| compound | symmetry | system | functional | remark | substitution energy [eV] |
|---|---|---|---|---|---|
| monoclinic ordered Ge2.5Si0.5N4 | Pm | sulfur-for-nitrogen substitution (SN) (site 2 of 8), 1 in 16 | PBE | doubtful: it includes the strain energy of another functional's geometry | 2.49 |
| SiC | P3m1 | B substituting for C (site 4 of 5), 1 in 20 | SevenNet-0 (machine-learned potential) | - | 1.60 |
| thenardite (Na2SO4) | - | chlorine-for-oxygen substitution (ClO), 1 in 16 | LDA | doubtful: it includes the strain energy of another functional's geometry | 3.40 |
| rhombohedral GeSb2S2Te2 | R3m | silicon-for-antimony substitution (SiSb) (next to 3 S and 3 Te), 1 in 8 | rev-vdW-DF2 | - | 0.17 |
| ferroelectric NaNO2 | - | phosphorus-for-oxygen substitution (PO), 1 in 16 | LDA | doubtful: it includes the strain energy of another functional's geometry | 4.11 |
| monoclinic MnCl2 (manganese chloride) | C2/m | selenium-for-chlorine substitution (SeCl), 1 in 24 | LDA | doubtful: it includes the strain energy of another functional's geometry | 1.84 |
| CuAu-ordered InGaP2 | P-4m2 | Si substituting for P, 1 in 16 | PBE+D3 | doubtful: it includes the strain energy of another functional's geometry | 1.67 |
| Nb2Mo2SSe7 | P3m1 | P substituting for Se (site 5 of 7), 1 in 21 | MACE-MPA-0 (machine-learned potential) | doubtful: it includes the strain energy of another functional's geometry | 1.31 |
| cubic ordered Ta0.75Nb0.25 | Fm-3m | lithium-for-tantalum substitution (LiTa) (next to 4 Nb and 4 Ta), 1 in 24 | r2SCAN | - | 1.52 |
| TaRe | Cmmm | Nb substituting for Ta, 1 in 16 | r2SCAN | - | 0.08 |
| NiSi2 | Immm | In substituting for Si, under +2% of biaxial strain in the (110) plane, 1 in 16 | PBEsol | - | 0.95 |
| antifluorite Be2B | Fm-3m | Si substituting for Be, 1 in 32 | r2SCAN | doubtful: it includes the strain energy of another functional's geometry | -1.06 |
| rhombohedral ordered Mg0.5Cd0.5S | R-3m | indium-for-cadmium substitution (InCd), 1 in 7 | MS2 | doubtful: it includes the strain energy of another functional's geometry | 0.67 |
| NbC | I4/mmm | Mo substituting for Nb, under -0.8% of biaxial strain in the (001) plane, 1 in 16 | SevenNet-l3i5 (machine-learned potential) | - | 1.11 |
| trigonal ordered In0.375Ga0.375Al0.25As | P3m1 | lead-for-gallium substitution (PbGa) (site 2 of 3), 1 in 9 | PBEsol | doubtful: it includes the strain energy of another functional's geometry | 1.11 |
| rhombohedral ordered In0.5Al0.5P0.5As0.5 | R3m | germanium-for-arsenic substitution (GeAs), 1 in 7 | MACE-MPA-0 (machine-learned potential) | - | 1.09 |
| ZrSnSe4 (zirconium tin selenide) | - | gallium-for-tin substitution (GaSn) in a sheet, 1 in 6 | PET-MAD-S 1.6 (machine-learned potential) | - | 0.43 |
| W2Se3Te | P3m1 | P substituting for Te, 1 in 4 | PBE+D3(BJ) | - | 0.21 |
| ScInN2 | Pmn21 | O substituting for N (next to 1 In and 3 Sc), 1 in 16 | LDA | doubtful: it includes the strain energy of another functional's geometry | -2.50 |
| hexagonal Sc3NTe3 | P-62m | carbon-for-nitrogen substitution (CN), 1 in 4 | PBEsol | - | 3.68 |
| monoclinic GeSi5 | P2/m | aluminum-for-germanium substitution (AlGe), 1 in 4 | PBE | doubtful: it includes the strain energy of another functional's geometry | 0.71 |
| monoclinic H6AlO4Cl | C2/c | selenium-for-chlorine substitution (SeCl), 1 in 4 | RPBE | doubtful: it includes the strain energy of another functional's geometry | 3.00 |
| C15 Laves phase BaPd2 | Fd-3m | Au substituting for Pd, 1 in 16 | LAK | doubtful: it includes the strain energy of another functional's geometry | 0.02 |
| trigonal ordered Si0.5Ge0.5 | P-3m1 | bismuth-for-germanium substitution (BiGe) (next to 4 Si), 1 in 16 | PET-OMat-S (machine-learned potential) | - | 1.44 |